{"compound": "glassy SiO2", "system": "one H2O molecule, bottleneck geometry for a single cell: centre to nearest atom of the empty glass 1.96 Å, shortest guest–glass separation O···Si 2.01 Å", "method": "rev-vdW-DF2 on r²SCAN+rVV10 geometries", "remark": "the same calculation in r2SCAN+rVV10 missed its lab check on average over such films; a learned potential made the glass; what the saddle joins is unconfirmed; the barrier is only a lower bound for its path", "activation energy for permeation, from the gas phase to the top of the easiest path through the glass [eV]": 0.14, "diffusion barrier (highest point on the lowest-barrier path through the glass, relative to the lowest-energy site) [eV]": 0.50}
{"compound": "gaseous BH3(py)", "system": "name: trihydrido(pyridine)boron", "method": "ωB97X-D3(BJ)", "Hirshfeld charge of the boron atom [e]": -0.09, "net Hirshfeld charge on each monatomic H ligand of the central B [e]": -0.10, "Hirshfeld charge on the pyridine ligand [e]": 0.40}
{"compound": "dissociation of adsorbed CH3N into adsorbed CH2N and H on Cu(111)", "method": "r²SCAN+rVV10//rev-vdW-DF2", "remark": "not checked against measurements", "surface reaction energy ΔE, each adsorbate in its own cell [eV]": 0.21}
{"compound": "amorphous Al2O3 with 7.2 OH/nm²", "system": "reaction O-H* + Mo(MeCp)(CO)2(NO) → O-Mo(CO)2(NO)* + MeCpH (Mo(MeCp)(CO)2(NO) = dicarbonyl(methylcyclopentadienyl)(nitrosyl)molybdenum) at a full inhibitor layer of aniline (bound by aniline + OH* → C6H6N* + H2O; 4.5 per nm²), less one molecule per cell,, simulation cell cross-section 1.11 nm²", "method": "optB88-vdW//r²SCAN+rVV10", "remark": "not checked against measurements; from a constrained structure, not a true saddle; one patch of a glass that a learned potential made; the slab has a lower form", "apparent activation energy relative to the separated reactants [eV]": 4.15, "energy barrier with respect to the adsorbed state [eV]": 4.98, "TS energy on the inhibited surface relative to that on the uninhibited surface, each at its best site [eV]": 4.16}
{"compound": "gas-phase dissociative ionization e⁻ + InMe2(OPh) → InMe(OPh) + CH3⁺ + 2 e⁻", "method": "B2GP-PLYP-D3(BJ)//ωB97X-D3(BJ)", "remark": "not checked against measurements", "0 K thermochemical limit for the reaction [eV]": 12.38}
{"compound": "the gas-phase dissociative electron attachment e⁻ + RuBr(CO)2 → Ru(CO)2 + Br⁻", "method": "ωB97M-V//ωB97X-D3(BJ)", "remark": "not checked against measurements", "0 K thermochemical limit for the reaction [eV]": 0.19}
{"compound": "amorphous HfO2 with 6.7 OH/nm²", "system": "band of the O-H stretch of hydrogen-bonded OH bonded to Hf (one mode per cell), supercell cross-section 1.2 nm²", "method": "rev-vdW-DF2", "remark": "one small patch, and a learned potential made the glass", "average length of the stretching bonds [Å]": 0.981}
{"compound": "Os", "space_group": "P6_3/mmc", "system": "O trapped at a vacancy, oxygen with 3 Os in its first coordination shell", "method": "r2SCAN", "smallest ħω of the three localized O modes in a rigid host lattice [meV]": 65, "O vibrational energy ħω (middle of three modes, frozen host lattice) [meV]": 65, "highest vibrational mode energy ħω of O (host atoms fixed) [meV]": 68}
{"compound": "reaction H2* → 2 H* on Si-terminated MnP-type RhSi(011) (axes b < a < c)", "method": "RPBE//rev-vdW-DF2", "remark": "not checked against measurements", "surface reaction energy ΔE, each adsorbate in its own cell [eV]": -0.46}
{"compound": "AlN", "space_group": "P6_3mc", "system": "ordered alloy with Fe on 1 of 8 Al sites, WZ structure, P3m1 Al7FeN8 cell, charge state q = 0, (10-10)[-12-10] shear loading, other σij = 0", "method": "r2SCAN", "energy increase ΔE relative to the unsheared crystal at 1.4% shear strain [meV/atom]": 0.8, "energy increase ΔE relative to the unsheared crystal at 3.5% shear strain [meV/atom]": 4.9, "energy increase ΔE relative to the unsheared crystal at 7% shear strain [meV/atom]": 19.5, "energy increase ΔE relative to the unsheared crystal at 10.5% shear strain [meV/atom]": 42.9, "energy increase ΔE relative to the unsheared crystal at 14% shear strain [meV/atom]": 73.9, "energy increase ΔE relative to the unsheared crystal at 17.5% shear strain [meV/atom]": 110.8}
{"compound": "the reactant complex of the gas-phase ligand exchange ScBr3 + Si2H6 → ScHBr2 + SiH3SiH2Br", "system": "singlet", "method": "PW6B95-D3(BJ)//ωB97X-D3(BJ)", "remark": "not checked against measurements", "enthalpy change from the free reactants at 298 K [kJ mol⁻¹]": -53.8}
{"compound": "H-covered Ge(001)-2×1", "system": "band of the antisymmetric Ge-H stretch of GeH2 bonded to two Ge (2 modes per cell) at the reacting site before the step H* + H* → H2(g) (with both atoms from the first of two neighbouring top atoms that aren't dimerised (GeH-H and GeH-H); each site atom also has an outer H), 2.6 nm² cell", "method": "r²SCAN+rVV10", "average length of the stretching bonds [Å]": 1.535, "longitudinal interatomic force constant (Cartesian IFC) of the bond [eV/Å²]": 15.4}